Formula, Case, Theory, Remark, AIM charge of the reacting O atom in the transition structure [e], AIM charge of the reacting H atom in the transition structure [e], AIM charge of the reacting Ta atom in the transition structure [e], AIM charge of the reacting N atom in the transition structure [e]
"hydroxylated α-Al2O3(0001), with 15.3 bridging OH per nm²", "reaction O-H* + (O)2Ta(NMe2)3* → (O)3Ta(NMe2)2* + HNMe2 (later ligand exchange; following O-H* + Ta(NMe2)5 → O-Ta(NMe2)4* + HNMe2 and then O-H* + O-Ta(NMe2)4* → (O)2Ta(NMe2)3* + HNMe2; the grafted Ta is bonded to two O and one OH of the surface), 1.37 nm² cell", r2SCAN+rVV10, charges from the smooth valence density, -1.54, 0.57, 2.76, -1.26